Relaxed structures from a DFT study of interstitial H at the perfect screw dislocation in SiC (F-43m)

They can include metastable forms and reference structures, such as a clean host or a free molecule. Learned potentials proposed many of the starting structures, and made any amorphous part.

The defect in the dipole's cell (C288HSi288, charge +1), relaxed in r2SCAN:
577
Lattice="16.3671 -15.1168 1.5399 15.8743 15.1168 -1.5401 0 0 12.3218" pbc="T T T"
Si 23.153 7.871 -0.75
C 10.64 7.189 -0.564
C 21.36 7.273 -0.592
Si 10.641 5.304 -0.515
Si 12.422 7.83 -0.461
Si 19.55 10.426 -0.461
C 14.234 4.709 -0.38
C 19.579 4.763 -0.439
Si 16.007 5.359 -0.376
C 15.999 7.245 -0.409
Si 17.777 7.894 -0.439
C 12.418 9.716 -0.432
C 17.769 9.78 -0.398
Si 14.193 10.365 -0.364
Si 14.26 2.823 -0.27
C 14.173 12.251 -0.253
Si 15.937 12.91 -0.222
Si 31.343 0.307 0.018
C 15.88 14.796 -0.028
C 10.923 -0.393 0.05
Si 4.423 0.369 0.068
C 19.776 -2.805 0.317
Si 10.877 -2.281 0.297
C 4.374 2.249 0.298
Si 27.692 2.784 0.32
Si 21.55 -2.167 0.377
C 25.9 2.117 0.404
C 9.128 -2.991 0.523
Si 6.147 2.868 0.505
Si 9.095 -4.818 0.6
C 6.143 4.755 0.585
C 23.399 -5.343 0.672
Si 24.064 5.345 0.689
C 24.064 7.228 0.735
C 7.284 -5.364 0.84
Si 7.937 5.338 0.818
C 7.942 7.229 0.774
Si 25.184 -4.745 0.913
C 22.262 4.769 0.915
Si 9.736 7.827 0.931
C 25.16 -2.809 0.992
Si 22.239 2.913 0.992
Si 20.461 7.908 0.985
C 20.46 9.797 1.033
Si 5.422 -2.136 1.144
C 8.271 -0.462 1.122
C 9.804 2.144 1.077
C 11.551 4.684 1.069
Si 13.329 5.327 1.135
Si 18.68 5.387 1.11
C 13.321 7.214 1.097
C 18.678 7.272 1.084
Si 15.098 7.861 1.132
Si 11.518 10.343 1.093
C 3.65 -2.799 1.2
Si 26.955 -2.251 1.215
H 23.605 0.095 1.228
C 20.483 2.257 1.213
Si 11.574 2.795 1.18
C 16.907 4.738 1.174
C 15.089 9.748 1.168
Si 16.864 10.398 1.169
C 15.163 2.194 1.308
Si 16.925 2.852 1.282
C 16.837 12.284 1.282
C 26.839 -0.373 1.457
C 18.766 -0.291 1.542
Si 1.753 0.339 1.548
Si 9.947 0.266 1.464
Si 15.223 0.308 1.514
Si 28.656 0.281 1.545
Si 20.49 0.381 1.456
C 13.474 -0.351 1.559
C 5.318 -0.257 1.576
C 15.41 -12.923 1.747
Si 13.518 -2.236 1.749
Si 17.178 -12.266 1.771
C 17.087 -2.832 1.772
Si 18.85 -2.177 1.79
C 28.599 2.162 1.807
Si 3.475 2.875 1.841
C 17.154 -10.379 1.878
Si 13.577 -9.793 1.914
Si 18.931 -9.734 1.941
Si 15.346 -7.257 1.919
C 15.336 -5.37 1.884
Si 17.111 -4.721 1.884
C 11.755 -2.889 1.853
C 11.791 -10.443 1.977
C 13.566 -7.906 1.954
C 18.925 -7.845 1.969
C 20.706 -5.316 2.021
Si 11.764 -4.773 1.958
Si 8.181 -2.25 2.01
Si 9.985 -7.286 2.119
Si 20.708 -7.21 2.067
C 9.985 -5.409 2.12
C 22.504 -2.787 2.062
Si 6.998 0.444 2.106
C 7.053 2.308 2.098
Si 24.99 2.802 2.089
Si 22.497 -4.701 2.152
C 24.977 4.688 2.156
Si 23.156 7.879 2.329
Si 6.377 -4.695 2.443
C 8.858 4.697 2.431
C 26.104 -5.406 2.47
C 6.386 -2.795 2.538
C 23.166 2.288 2.481
Si 8.858 2.804 2.496
Si 21.359 5.394 2.497
C 10.636 7.206 2.516
C 21.363 7.274 2.489
Si 24.3 -2.264 2.595
C 19.58 4.763 2.643
Si 10.644 5.315 2.564
Si 12.419 7.836 2.619
Si 17.775 7.891 2.641
C 12.411 9.724 2.647
Si 19.548 10.42 2.619
C 27.873 -2.887 2.738
C 14.23 4.703 2.701
Si 16.004 5.356 2.705
C 15.998 7.242 2.671
C 17.768 9.777 2.681
Si 14.189 10.369 2.717
Si 2.729 -2.175 2.806
Si 29.641 -2.236 2.842
Si 23.075 0.483 2.753
C 12.48 2.16 2.783
C 17.826 2.227 2.843
Si 14.252 2.816 2.811
Si 19.583 2.884 2.754
C 14.164 12.257 2.827
Si 15.932 12.912 2.859
C 29.592 -0.35 3.032
C 21.429 -0.258 3.046
Si 12.533 0.279 3.048
Si 17.871 0.342 3.046
C 10.732 -0.376 3.135
C 2.63 -0.293 3.056
C 16.129 -0.321 3.081
Si 26.077 0.272 3.139
Si 31.348 0.308 3.079
Si 4.366 0.359 3.14
C 15.867 14.798 3.055
C 18.076 -12.891 3.289
Si 14.504 -12.3 3.32
C 14.421 -2.866 3.305
Si 16.181 -2.207 3.276
C 14.477 -10.413 3.43
Si 16.255 -9.762 3.427
Si 14.439 -4.751 3.416
C 19.77 -2.799 3.398
Si 10.834 -2.252 3.377
C 4.371 2.25 3.379
Si 27.702 2.799 3.412
C 19.827 -10.358 3.489
C 16.245 -7.874 3.461
Si 12.67 -7.285 3.512
Si 18.024 -7.228 3.492
C 12.666 -5.401 3.483
C 18.016 -5.338 3.452
Si 19.795 -4.696 3.516
Si 21.541 -2.157 3.471
C 24.402 -0.463 3.536
C 25.925 2.145 3.513
Si 10.895 -9.808 3.565
Si 21.607 -9.728 3.63
C 10.888 -7.928 3.614
C 21.607 -7.845 3.64
C 9.046 -2.821 3.599
Si 6.136 2.922 3.595
Si 9.065 -4.743 3.677
C 6.138 4.783 3.672
Si 23.399 -7.251 3.8
C 23.405 -5.363 3.753
Si 24.061 5.342 3.77
C 24.063 7.227 3.812
C 7.28 -5.347 3.92
Si 7.94 5.343 3.901
C 7.943 7.232 3.858
Si 25.217 -4.824 3.992
C 22.264 4.757 4.002
Si 9.737 7.826 4.03
C 25.249 -2.992 4.073
Si 22.248 2.887 4.099
C 11.545 4.674 4.149
Si 20.457 7.906 4.065
C 20.453 9.79 4.114
Si 5.424 -2.158 4.222
C 9.785 2.117 4.179
Si 13.326 5.323 4.215
Si 18.678 5.387 4.192
C 13.319 7.212 4.175
C 18.676 7.269 4.164
Si 15.098 7.861 4.211
C 15.09 9.748 4.246
Si 11.518 10.337 4.186
Si 16.866 10.4 4.247
C 3.65 -2.81 4.279
Si 27.003 -2.282 4.297
C 20.485 2.251 4.297
Si 11.564 2.78 4.267
C 16.906 4.737 4.254
C 15.162 2.194 4.385
Si 16.923 2.852 4.362
C 16.84 12.287 4.36
C 27.047 -0.392 4.545
C 13.472 -0.354 4.607
C 5.26 -0.292 4.633
C 18.773 -0.287 4.619
Si 1.751 0.34 4.639
Si 15.219 0.307 4.575
Si 28.744 0.279 4.628
Si 6.98 0.417 4.623
Si 20.517 0.373 4.552
Si 9.901 0.241 4.721
C 15.41 -12.923 4.824
Si 17.178 -12.268 4.849
Si 13.514 -2.24 4.817
C 11.751 -2.896 4.91
C 17.085 -2.831 4.855
Si 18.848 -2.174 4.874
C 28.62 2.163 4.887
Si 3.474 2.875 4.924
C 17.154 -10.381 4.958
Si 13.579 -9.788 4.997
Si 18.93 -9.737 5.021
C 13.568 -7.903 5.037
C 18.923 -7.85 5.048
Si 15.347 -7.256 5.002
C 15.337 -5.369 4.967
Si 11.762 -4.778 5.026
Si 17.111 -4.72 4.967
C 11.798 -10.433 5.063
Si 20.705 -7.219 5.146
C 20.699 -5.33 5.099
C 22.489 -2.826 5.12
Si 9.983 -7.289 5.181
C 9.982 -5.41 5.169
Si 22.487 -4.719 5.225
C 24.398 -0.485 5.185
C 7.042 2.24 5.156
Si 24.964 2.802 5.178
C 24.97 4.692 5.241
Si 8.175 -2.301 5.267
Si 23.153 7.872 5.411
Si 6.367 -4.709 5.531
Si 24.3 -2.317 5.501
C 8.849 4.689 5.51
C 26.104 -5.41 5.583
C 6.367 -2.822 5.64
C 8.264 -0.472 5.608
C 23.162 2.234 5.586
Si 8.838 2.796 5.575
Si 10.642 5.303 5.645
Si 21.355 5.4 5.573
C 10.64 7.188 5.597
C 21.359 7.275 5.567
C 19.578 4.762 5.722
Si 12.422 7.829 5.7
Si 17.776 7.894 5.721
C 12.419 9.715 5.729
Si 19.55 10.426 5.699
C 27.874 -2.895 5.843
Si 19.584 2.882 5.833
C 14.234 4.709 5.781
Si 16.006 5.359 5.785
C 15.999 7.245 5.752
C 17.769 9.781 5.763
Si 14.193 10.365 5.797
Si 2.734 -2.169 5.885
Si 29.64 -2.239 5.935
C 12.498 2.164 5.865
C 17.823 2.226 5.924
Si 14.259 2.822 5.891
C 14.174 12.251 5.908
Si 15.938 12.91 5.939
Si 26.036 0.242 6.04
C 29.597 -0.353 6.145
C 2.66 -0.286 6.14
C 21.378 -0.293 6.127
Si 12.617 0.279 6.125
Si 17.862 0.341 6.12
Si 23.099 0.414 6.148
C 15.882 14.796 6.133
C 10.923 -0.393 6.211
C 16.111 -0.32 6.16
Si 31.347 0.307 6.177
Si 4.423 0.369 6.229
C 18.074 -12.891 6.371
Si 14.512 -12.295 6.402
C 14.41 -2.861 6.385
Si 16.173 -2.206 6.355
C 14.482 -10.41 6.511
Si 16.258 -9.761 6.507
C 16.246 -7.874 6.541
C 18.015 -5.341 6.532
Si 14.434 -4.749 6.496
C 19.769 -2.811 6.477
Si 10.877 -2.281 6.458
Si 21.54 -2.164 6.537
C 4.374 2.249 6.459
Si 27.692 2.784 6.483
C 19.827 -10.356 6.571
Si 10.889 -9.802 6.646
Si 12.666 -7.28 6.593
Si 18.024 -7.229 6.572
C 12.657 -5.394 6.564
Si 19.793 -4.701 6.595
C 25.907 2.117 6.573
Si 21.607 -9.721 6.72
C 10.88 -7.914 6.695
C 21.608 -7.838 6.724
C 9.128 -2.991 6.684
Si 6.147 2.868 6.666
C 6.142 4.754 6.746
C 23.401 -5.348 6.833
Si 9.095 -4.818 6.761
Si 23.402 -7.243 6.883
Si 24.063 5.35 6.852
C 7.942 7.228 6.936
C 24.065 7.233 6.897
C 7.284 -5.363 7
Si 7.937 5.337 6.979
Si 25.189 -4.754 7.077
C 22.259 4.784 7.076
Si 9.737 7.824 7.093
Si 20.461 7.91 7.146
C 25.173 -2.831 7.155
C 9.804 2.144 7.238
Si 22.252 2.927 7.153
C 11.551 4.684 7.231
C 18.678 7.273 7.244
C 20.46 9.798 7.193
Si 5.422 -2.136 7.304
C 8.271 -0.462 7.283
Si 11.574 2.795 7.341
C 16.906 4.738 7.335
Si 13.329 5.327 7.296
Si 18.679 5.388 7.271
C 13.321 7.214 7.258
Si 15.098 7.862 7.293
C 15.089 9.748 7.33
Si 11.519 10.34 7.255
Si 16.864 10.398 7.33
C 3.65 -2.799 7.361
Si 26.962 -2.256 7.376
C 20.49 2.252 7.374
Si 16.924 2.853 7.444
C 16.837 12.284 7.444
C 15.162 2.194 7.469
C 26.865 -0.377 7.615
Si 9.947 0.266 7.625
Si 20.482 0.363 7.617
C 13.473 -0.351 7.721
C 5.318 -0.256 7.737
C 18.751 -0.293 7.702
Si 1.754 0.34 7.709
Si 15.222 0.308 7.675
Si 28.667 0.28 7.703
C 15.411 -12.922 7.907
Si 17.178 -12.266 7.932
C 17.082 -2.834 7.932
Si 13.518 -2.236 7.911
Si 18.845 -2.178 7.949
C 17.155 -10.379 8.039
C 15.335 -5.371 8.045
Si 17.109 -4.722 8.045
C 11.755 -2.889 8.014
C 28.604 2.162 7.967
Si 3.476 2.875 8.002
C 11.793 -10.442 8.139
Si 13.577 -9.793 8.075
Si 18.931 -9.734 8.102
C 13.566 -7.906 8.115
C 18.925 -7.846 8.129
Si 15.346 -7.258 8.08
Si 11.764 -4.772 8.119
Si 20.708 -7.21 8.228
C 20.706 -5.318 8.181
C 22.507 -2.794 8.215
Si 8.181 -2.249 8.171
Si 9.985 -7.285 8.28
C 9.986 -5.407 8.281
Si 22.497 -4.701 8.31
Si 6.998 0.444 8.267
C 7.053 2.308 8.259
Si 24.984 2.81 8.251
C 24.98 4.697 8.318
Si 23.156 7.882 8.491
C 26.107 -5.413 8.633
Si 6.377 -4.694 8.604
Si 23.122 0.447 8.628
C 23.175 2.311 8.648
C 8.858 4.697 8.593
C 6.386 -2.794 8.699
Si 24.306 -2.263 8.733
Si 8.858 2.804 8.657
Si 10.644 5.314 8.726
Si 21.358 5.401 8.657
C 10.636 7.205 8.679
C 21.362 7.279 8.651
C 19.58 4.765 8.802
C 15.998 7.242 8.832
Si 12.419 7.836 8.781
Si 17.776 7.891 8.802
C 12.411 9.723 8.81
C 17.768 9.777 8.843
Si 19.548 10.421 8.78
C 27.877 -2.891 8.9
C 12.48 2.16 8.945
Si 19.586 2.884 8.908
C 14.23 4.704 8.862
Si 16.004 5.356 8.866
Si 14.189 10.369 8.879
Si 2.729 -2.175 8.967
Si 29.643 -2.237 9.004
C 17.827 2.228 9.004
Si 14.252 2.816 8.973
C 14.163 12.257 8.99
Si 15.931 12.912 9.021
C 29.596 -0.351 9.194
C 2.63 -0.293 9.217
C 16.127 -0.321 9.244
C 21.445 -0.252 9.188
Si 12.533 0.279 9.209
Si 17.867 0.342 9.205
Si 31.35 0.308 9.24
C 15.867 14.798 9.218
C 10.732 -0.376 9.297
Si 26.086 0.268 9.274
Si 4.366 0.359 9.302
Si 16.181 -2.207 9.437
C 18.076 -12.891 9.45
Si 14.506 -12.3 9.481
C 14.42 -2.865 9.467
Si 10.835 -2.252 9.538
C 4.371 2.25 9.54
C 14.478 -10.412 9.591
C 19.828 -10.357 9.65
Si 16.256 -9.761 9.588
C 16.245 -7.873 9.621
C 12.667 -5.4 9.644
C 18.016 -5.337 9.612
Si 14.439 -4.751 9.577
C 19.771 -2.799 9.554
Si 21.54 -2.142 9.609
C 24.41 -0.47 9.59
Si 27.704 2.799 9.57
Si 10.896 -9.804 9.725
Si 12.671 -7.283 9.673
Si 18.025 -7.227 9.652
Si 19.795 -4.695 9.674
C 25.93 2.145 9.669
Si 21.607 -9.728 9.791
C 10.89 -7.925 9.775
C 21.607 -7.845 9.801
Si 9.066 -4.742 9.839
C 9.046 -2.82 9.76
Si 6.136 2.923 9.756
C 6.138 4.784 9.833
C 23.404 -5.363 9.913
Si 24.06 5.347 9.927
Si 23.398 -7.25 9.96
C 7.943 7.233 10.019
C 24.063 7.231 9.973
C 7.28 -5.345 10.082
Si 7.94 5.344 10.062
Si 25.216 -4.825 10.151
C 25.249 -2.994 10.225
Si 22.255 2.892 10.22
C 22.262 4.764 10.162
Si 9.736 7.827 10.191
Si 20.457 7.907 10.228
C 9.785 2.117 10.34
C 11.545 4.674 10.311
C 13.319 7.212 10.337
C 18.676 7.27 10.325
C 20.453 9.79 10.277
Si 11.516 10.338 10.348
C 3.65 -2.81 10.44
Si 5.424 -2.158 10.383
Si 11.564 2.781 10.429
C 16.906 4.737 10.415
Si 13.326 5.323 10.376
Si 18.678 5.387 10.351
Si 15.098 7.861 10.372
C 15.09 9.748 10.408
Si 16.866 10.4 10.409
Si 27.001 -2.285 10.454
C 15.162 2.194 10.547
C 20.49 2.258 10.452
Si 16.924 2.853 10.522
C 16.84 12.287 10.521
C 27.045 -0.393 10.698
Si 15.22 0.307 10.738
Si 20.52 0.382 10.673
C 13.473 -0.354 10.769
C 5.26 -0.291 10.794
C 18.78 -0.287 10.779
Si 1.751 0.34 10.801
Si 28.744 0.278 10.787
Si 6.98 0.417 10.784
Si 9.901 0.241 10.883
C 15.411 -12.923 10.985
Si 17.179 -12.267 11.01
C 17.089 -2.829 11.016
Si 13.514 -2.239 10.979
Si 18.853 -2.173 11.03
C 28.62 2.162 11.047
C 17.155 -10.381 11.119
C 15.338 -5.368 11.127
Si 17.113 -4.719 11.127
C 11.751 -2.895 11.071
Si 3.474 2.875 11.085
C 11.8 -10.432 11.223
Si 13.581 -9.788 11.157
Si 18.931 -9.736 11.182
C 13.569 -7.902 11.197
C 18.924 -7.849 11.209
Si 15.348 -7.255 11.162
Si 11.763 -4.777 11.187
C 24.389 -0.48 11.239
Si 9.984 -7.287 11.342
Si 20.705 -7.217 11.306
C 9.983 -5.409 11.33
C 20.7 -5.328 11.258
C 22.486 -2.821 11.275
C 7.042 2.24 11.317
Si 24.978 2.807 11.317
Si 22.486 -4.716 11.383
Si 8.175 -2.301 11.428
C 24.97 4.693 11.397
Si 24.293 -2.311 11.636
C 26.102 -5.407 11.744
Si 6.367 -4.709 11.693
C 23.162 2.251 11.728
Si 8.838 2.796 11.736
C 8.849 4.69 11.671
Si 21.356 5.397 11.732
C 6.367 -2.822 11.802
C 8.264 -0.471 11.769
C 27.869 -2.893 12.005
Si 2.734 -2.17 12.047
Si 23.05 0.445 12.024
C 12.498 2.164 12.026
Si 19.583 2.884 11.986
Si 29.636 -2.24 12.097
C 17.825 2.227 12.083
Si 26.035 0.248 12.178
C 29.59 -0.353 12.308
C 2.66 -0.286 12.301
C 16.117 -0.319 12.321
C 21.398 -0.276 12.295
Si 12.617 0.279 12.287
Si 17.869 0.342 12.28
C 18.074 -12.891 12.532
C 14.412 -2.86 12.546
Si 16.176 -2.206 12.516
Si 14.513 -12.295 12.562
C 14.482 -10.409 12.671
C 19.828 -10.356 12.732
Si 16.258 -9.76 12.668
C 16.247 -7.873 12.702
Si 18.025 -7.228 12.733
C 12.658 -5.394 12.725
C 18.017 -5.339 12.693
Si 14.435 -4.748 12.657
Si 10.891 -9.801 12.805
Si 12.667 -7.28 12.753
Si 19.796 -4.699 12.756
Si 21.607 -9.72 12.881
C 10.881 -7.913 12.855
C 21.608 -7.836 12.885
Si 23.401 -7.241 13.043
